Simulation summary

According to HISS, K2ZnGeCl6 in R3 has a computed band gap of 5.34 eV. At the r²SCAN level, ScBiO3 in Cc (+3% biaxial strain in the (100) plane) (remark: without LO-TO splitting) shows a highest zone-center phonon of 634 cm-1.